DFT results

formula & symmetry & case & functional & remark & result \\
\hline
adsorbate-free Ag(111) & - & reaction AlMe3 → AlMe2* + Me* (dissociative adsorption), surface cell area 1.15 nm² & transition-state theory on rev-vdW-DF2//r2SCAN+rVV10 & r2SCAN+rVV10 missed its lab check on barriers & log10 of the rate in s⁻¹ per unoccupied site for gas-phase reactant at 1 Torr crossing the barrier at 100 °C -0.7; log10 of the rate in s⁻¹ per unoccupied site for gas-phase reactant at 1 Torr crossing the barrier at 200 °C -0.3; log10 of the rate in s⁻¹ per unoccupied site for gas-phase reactant at 1 Torr crossing the barrier at 300 °C 0.0; log10 of the rate in s⁻¹ per unoccupied site for gas-phase reactant at 1 Torr crossing the barrier at 400 °C 0.2; log10 of the surface reaction rate constant in s⁻¹, starting from the adsorbed state, at 100 °C 3.8; log10 of the surface reaction rate constant in s⁻¹, starting from the adsorbed state, at 200 °C 5.8 \\
pseudomorphic Si$_{0.5}$Ge$_{0.5}$/Si(001) & - & Ge atom (bonded to 3 Si at 2.40 to 2.67 Å and 1 Ge at 2.52 Å; 2.1 Å from the defect's centre; 6.0 Å into the Si0.5Ge0.5 from the interface) at a Ge vacancy (charge -2; 4.9 Å into the Si0.5Ge0.5 from the interface) in a stack & r2SCAN ΔSCF on HSE06 geometries & atoms' shifts narrowly missed their lab check; one small model of the interface & XPS binding-energy shift of Ge 2p from the same atom's defect-free value -0.89 eV \\
bare W(110) slab & - & one impact of a neutral 50 eV Ar atom, incident at 90° to the surface plane, undeflected path 1.57 Å from one W and 1.69 Å from a second, both in the topmost layer, target temperature 0 K, depth increasing inward from the highest host atom & r2SCAN molecular dynamics & one trajectory, not a mean & increase in potential energy at t = 0.8 fs -0.03 eV; increase in potential energy at t = 5 fs 0.05 eV; increase in potential energy at t = 9.2 fs 0.48 eV; increase in potential energy at t = 13.4 fs 1.82 eV; increase in potential energy at t = 17.7 fs 5.65 eV; increase in potential energy at t = 22.4 fs 17.18 eV \\
wurtzite AlN & P63mc & Ge on Al's site next to a vacancy of Al, charge -1, spin 1/2, about Cs symmetry, nucleus: Al with 4 N at 1.87 to 1.93 Å, 1.87 Å from the atom with the most spin, mean of 2 alike & HSE06 & the isotropic part lacks core polarization & smallest-magnitude principal component of A(²⁷Al) -26.6 MHz; principal ²⁷Al hyperfine coupling of second-largest magnitude -29.2 MHz; ²⁷Al principal hyperfine constant A$_{ii}$ (largest in magnitude) -29.8 MHz \\
an extra Co atom in amorphous Al3O3N & - & charge 0, mean over cells' lowest sites & r2SCAN+rVV10 on r2SCAN geometries & not checked against measurements; a learned potential made the glass & dissolution energy relative to bulk Co 2.62 eV; dissolution energy with respect to a free Co atom -2.27 eV \\
hydroxylated m-HfO$_2$ ($\bar{1}$11) with 2.3/nm² terminal OH and 2.3/nm² bridging OH, subsequently modified by replacing OH with F (3.1/nm²) & - & recoil ejection of HfF from the surface, kick along the outward surface normal applied to HfF as a unit, 5 Hf-O and 1 Hf-F surface bonds, Hf 1.85 Å beneath the topmost atom, 1.31 nm² supercell, T = 0 K & r2SCAN molecular dynamics & not checked against measurements; may be off, as the trajectory didn't conserve energy well; the threshold for a recoil of one of its atoms alone could be quite different & threshold recoil energy at which the Hf leaves as HfF$_2$O 22.0 eV \\
a free-standing (001) film of 7 cation layers cut from polar orthorhombic (Pca21) ZrO2 & - & polar axis c, bare, faces named by its polarization as cut & r2SCAN+rVV10 & not checked against measurements; the film left that phase as it relaxed, and what it became depends on the search & vacuum level of the positively polarized surface relative to the negatively polarized surface 0.02 eV \\
4H-SiC & P63mc & B on Si's site next to a vacancy of Si, in its lowest form at each charge & DD-r2SCAN & the spin is unsure; not checked against measurements & lowest diagonal component of the elastic dipole tensor in its principal axes, for charge state -1 and a Fermi level at the valence band edge (positive if it swells the crystal) -8.4 eV; median eigenvalue of P$_{ij}$ for q = -1 and E$_F$ = E$_v$ (positive = lattice expansion) -2.0 eV; maximum principal elastic dipole, charge -1, E$_F$ − E$_{VBM}$ = 0 (positive for expansion) -1.1 eV \\
AsGa & - & defect pair of an As-on-Ga antisite defect and a Cu dopant on a Ga site (AsGa–CuGa), in the q = 0 charge state & r²SCAN & - & Bader effective charge of an individual As atom at a distance of 1.4 Å from the defect center -0.33 e; Bader effective charge of an individual As atom at a distance of 2.0 Å from the defect center 0.07 e; As Bader charge (mean of 2 atoms, 3.1 Å from defect centre) -0.59 e; As Bader charge (mean of 2 atoms, 3.2 Å from defect centre) -0.44 e; Ga Bader charge (mean of 2 atoms, 3.4 Å from defect centre) 0.65 e; Ga Bader charge (mean of 2 atoms, 3.5 Å from defect centre) 0.65 e \\
bilayer of BiTeI (Te-Bi-I from the bottom) on BiTeI (I-Bi-Te from the bottom) sliding from AcB CaB to AcB AbC stacking & - & site letters run upward through the stack, cations lowercase and anions uppercase & rev-vdW-DF2 & not checked against measurements; sensitive to the choice of valence shells & line energy of a shear domain wall in the Frenkel-Kontorova model 0.585 eV/nm; tensile domain wall energy (Frenkel-Kontorova model) 0.974 eV/nm; tensile soliton width (Frenkel-Kontorova model) 3.90 nm \\
Ni2Si & Pnma & Nb migration by the vacancy mechanism, on Ni's site, paired with a vacancy of Ni, axes b < a < c & PBEsol on r2SCAN geometries & the same calculation in r2SCAN missed its lab check & E$_a$ for diffusion at constant c$_v$ 1.54 eV \\
amorphous indium zinc oxide with an atomic In:Zn ratio of 1:1 & - & O atom (neighbours In at 2.05 Å (which has 4 O), In at 2.06 Å (5 O), In at 2.15 Å (6 O); 3.3 Å from the defect) at an O vacancy (charge +2; the missing O was bonded to 4 In; nearest metals In at 2.3 Å, In at 2.5 Å, In at 2.7 Å, In at 2.8 Å and Zn at 3.1 Å) & r2SCAN with a full core hole & such values missed their lab check; a learned potential made the glass; includes a lasting rearrangement of the glass & ΔE$_{onset}$ (O K-edge XAS, relative to the same atom without the defect) -0.28 eV; O K-edge XAS centroid shift vs. the same atom in the defect-free structure 0.27 eV \\
polar orthorhombic (Pca21) HfO$_2$ with N on 1.56% of the anion sites and H on 1.56% of the anion sites & - & stress-free Hf$_{32}$O$_{62}$NH supercell, lowest-barrier unconstrained polarization reversal pathway found in 32 f.u. & HSE06 on r2SCAN+rVV10 geometries & - & calculated band gap (at the transition state) 5.44 eV \\
alpha-quartz GeO$_2$ & P3$_1$21, no. 152 & defect pair of a N dopant on an O site and a N dopant on an O site (NO–NO), charge 0, atom: O with 2 Ge at 1.77 Å, 2.4 Å from the defect & r²SCAN & - & ground-state partial charge on oxygen from Bader analysis -1.25 e; shift in the QTAIM atomic charge of O from its value in the defect-free crystal 0.01 e \\
amorphous indium gallium oxide with an atomic In:Ga ratio of 2:1 & - & In atom (bonded to 6 O; 3.61 Å from the defect) at an O vacancy (charge +2; the missing O was bonded to 4 In; nearest metals In at 1.8 Å, In at 2.3 Å, In at 2.5 Å, In at 2.8 Å and Ga at 3.5 Å) & r²SCAN & not checked against measurements; a learned potential made the glass; includes a lasting rearrangement of the glass; without the cell's charged background, about 0.2 eV higher per unit of positive charge; with the core hole its sign may differ & initial-state indium 1s core-electron binding energy minus its mean value in the film without defects -0.28 eV; change in the atom's initial-state In 1s binding energy on introducing the defect 0.06 eV \\
Y-doped polar orthorhombic HfO$_2$ (Pca2₁) with Y on 6.25% of cation sites and charge-compensating vacancies on 1.56% of O sites & - & in-plane cell vectors of the polar phase's (001) plane scaled by -2% biaxial strain, own orientation of lowest energy, one special quasi-random Hf$_{30}$Y$_2$O$_{63}$ cell & HSE06 on r2SCAN+rVV10 geometries & not checked against measurements & total energy difference with respect to the Pca2_1 ferroelectric film -33.8 meV per formula unit \\